First-principles data

Calculations on a surface O atom (bonded to Zr, and to Hf of the adsorbate; 0.6 Å above the adsorbate-free surface's top heavy atom) beside the adsorbed product of the step O-H* + O-Hf(NMe2)3* → (O)2Hf(NMe2)2* + HNMe2 (earlier: Hf(NMe2)4 binds at O-H and loses NMe2 as HNMe2) on hydroxylated monoclinic ZrO2(-111), with 4.5 bridging OH per nm² (coverage 0.75 per nm²) with r2SCAN ΔSCF on r2SCAN+rVV10 geometries (remark: its lab check passed, but had no case like this; the product may have lower forms) yield a binding energy Eb of the oxygen 1s level with respect to the vacuum level of the surface without adsorbates (calibrated to one measured line) of 533.57 eV, an O 1s binding energy shift relative to the substrate peak of -1.09 eV, an initial-state O 1s chemical shift referenced to the substrate signal of -1.15 eV and a final-state component of the O 1s CLS (referenced to the substrate line) of 0.06 eV.

With HSE06 ΔSCF on r2SCAN+rVV10 geometries, we obtain for a surface O atom (bonded to 2 Hf, and to B of the adsorbate; 0.1 Å below the adsorbate-free surface's top heavy atom) beside intact adsorbed BCl3 on fluorinated m-HfO2(001) with 7.6 bridging F/nm² (adsorption density 0.95 nm⁻²) (remark: its lab check passed, but had no case like this; one of several forms of this termination; the surface is metastable, as it has a lower form; partly dissociated, with a bond stretched by over 18%) a binding energy Eb of the oxygen 1s level with respect to the vacuum level of the surface without adsorbates (calibrated to one measured line) of 537.24 eV and an O 1s binding energy shift relative to the substrate peak of 0.76 eV.

With HSE06 ΔSCF on r2SCAN+rVV10 geometries, we obtain for a surface O atom (bonded to 3 In, and to Si of the adsorbate; 0.2 Å above the adsorbate-free surface's top heavy atom) beside reacted SiH2Cl2 (split into ClH2Si (on O) and Cl (on In)) on adsorbate-free In2O3(111) in the bixbyite structure (adsorption density 0.56 nm⁻²) (remark: its lab check passed, but had no case like this; other products may be lower) a binding energy Eb of the oxygen 1s level with respect to the vacuum level of the surface without adsorbates (calibrated to one measured line) of 536.68 eV and an O 1s binding energy shift relative to the substrate peak of 1.78 eV.

With r2SCAN ΔSCF on r2SCAN+rVV10 geometries, we obtain for an O atom (in C3H9OSi; bonded to C and Si; accepting an H bond from O) of the adsorbed product of the step O-H* + SiHMe(OEt)2 → O-SiHMe(OEt)* + EtOH on am-SiO2 with a surface OH concentration of 4.1 per nm² (adsorption density 0.69 nm⁻²) (remark: its lab check passed, but had no case like this; one small patch, and a learned potential made the glass; the surface is metastable, as it has a lower form; the product may have lower forms) a binding energy Eb of the oxygen 1s level with respect to the vacuum level of the surface without adsorbates (calibrated to one measured line) of 538.10 eV, an O 1s binding energy shift relative to the substrate peak of -0.11 eV, an initial-state O 1s chemical shift referenced to the substrate signal of -0.03 eV and a final-state component of the O 1s CLS (referenced to the substrate line) of -0.08 eV.

Calculations on an O atom (in C4H10AlO3; bonded to 2 O) of the adsorbed product of the step O-AlEt2* + O3 → O-AlEt(CH2CH2-OOOH)* (earlier: AlEt3 monomer binds at O-H and loses Et as C2H6) on hydroxyl-terminated α-Al2O3(0001) at a bridging OH coverage of 15.3 nm⁻² (adsorption density 0.73 nm⁻²) with PBEsol ΔSCF on r2SCAN+rVV10 geometries (remark: its lab check passed, but had no case like this; the product may have lower forms; less sure, as electrons probably drifted into a level that the hole pulls down) yield a binding energy Eb of the oxygen 1s level with respect to the vacuum level of the surface without adsorbates (calibrated to one measured line) of 539.03 eV and an O 1s binding energy shift relative to the substrate peak of 4.69 eV.

Calculations on an O atom (bonded to 2 Si of the surface) of adsorbed atomic O on (2×1)-reconstructed Si0.5Ge0.5(100) with each dimer atom capped by a single Cl (adsorption density 0.82 nm⁻²) with r2SCAN ΔSCF on r2SCAN+rVV10 geometries (remark: one random arrangement of the alloy; a bond of the surface opens) yield a binding energy Eb of the oxygen 1s level with respect to the vacuum level of the surface without adsorbates (calibrated to one measured line) of 537.17 eV.

Calculations on an O atom (in Cl2MoO2; bonded to Mo) of reacted MoO2Cl2 (turned into BrCl2MoO2 (with Br from the slab, on Si)) on silicon (100) surface in the 2×1 reconstruction with one bromine atom bonded to each dimer atom (adsorption density 0.85 nm⁻²) with PBEsol ΔSCF on r2SCAN+rVV10 geometries (remark: its lab check passed, but had no case like this; other products may be lower; less sure, as electrons probably drifted into a level that the hole pulls down) yield a binding energy Eb of the oxygen 1s level with respect to the vacuum level of the surface without adsorbates (calibrated to one measured line) of 536.48 eV.

Calculations on an O atom (bonded to 1 Ti at 1.87 Å and 2 Zr at 2.12 to 2.22 Å; 2.8 Å from the defect's centre; 1.9 Å into the amorphous ZrO2 from the electrode's outer plane) at F on O's site (1.9 Å into the amorphous ZrO2 from the electrode's outer plane) in a stack of amorphous ZrO2 between TiN(001) electrodes with 5.2 more O per nm² with PBEsol ΔSCF on r2SCAN geometries (remark: atoms' shifts narrowly missed their lab check; one small model of the interface; the oxide's binding energies are probably too high) yield an O 1s BE (vs. EF, calibrated to one measured line) of 530.13 eV.

Calculations on a surface O atom (bonded to 2 Sn, and to Sn of the adsorbate; 0.6 Å below the adsorbate-free surface's top heavy atom) beside the adsorbed product of the step (O)2Sn(NMe2)2* + H2O → (O)2Sn(NMe2)(OH)* + HNMe2 (earlier: Sn(NMe2)4 binds at O-H and loses NMe2 as HNMe2, then the grafted group loses NMe2 as HNMe2 to another O-H) on hydroxylated rutile SnO2(110) with surface densities of 4.7 terminal and 4.7 bridging OH per nm² (adsorption density 0.78 nm⁻²) with PBEsol ΔSCF on r2SCAN+rVV10 geometries (remark: its lab check passed, but had no case like this; one NMe2 had taken a further hydrogen beforehand, which the equation doesn't show; the product may have lower forms) yield a binding energy Eb of the oxygen 1s level with respect to the vacuum level of the surface without adsorbates (calibrated to one measured line) of 536.10 eV and an O 1s binding energy shift relative to the substrate peak of 0.16 eV.

With PBEsol ΔSCF on r2SCAN+rVV10 geometries, we obtain for an O atom (bonded to Ru; one of 2 alike) of intact adsorbed RuO4 on pristine (101) facet of anatase TiO2 (adsorption density 0.86 nm⁻²) (remark: its lab check passed, but had no case like this; less sure, as electrons probably drifted into a level that the hole pulls down) a binding energy Eb of the oxygen 1s level with respect to the vacuum level of the surface without adsorbates (calibrated to one measured line) of 537.88 eV and an O 1s binding energy shift relative to the substrate peak of 2.21 eV.

Calculations on an O atom (bonded to 2 Hf at 2.02 to 2.15 Å and 1 Zr at 2.03 Å; 3.1 Å from the defect's centre; 4.2 Å into the orthorhombic Hf0.5Zr0.5O2 from the electrode's outer plane that the polarization points away from) at Si on Zr's site (3.2 Å into the orthorhombic Hf0.5Zr0.5O2 from the electrode's outer plane that the polarization points away from) in a stack of orthorhombic Hf0.5Zr0.5O2 slab between the (111) surfaces of two TiN electrodes, with a further 5.6 O atoms per square nanometre with PBEsol ΔSCF on r2SCAN geometries (remark: atoms' shifts narrowly missed their lab check; one small model of the interface; the oxide has a head-to-head domain wall; the oxide's binding energies are probably too high) yield an O 1s BE (vs. EF, calibrated to one measured line) of 531.17 eV.

With PBEsol ΔSCF on r2SCAN+rVV10 geometries, we obtain for a surface O atom (bonded to H and Ga, and to Hf of the adsorbate; donating an H bond to O; level with the adsorbate-free surface's top heavy atom) beside reacted Hf(NMe2)4 (split into C6H18HfN3 (on O) and C2H7N (with H from the slab, with no bond to the surface)) on GaN(10-10), with one OH on each top Ga and one H on each top N (coverage 1.01 per nm²) (remark: its lab check passed, but had no case like this; other products may be lower) a binding energy Eb of the oxygen 1s level with respect to the vacuum level of the surface without adsorbates (calibrated to one measured line) of 536.53 eV.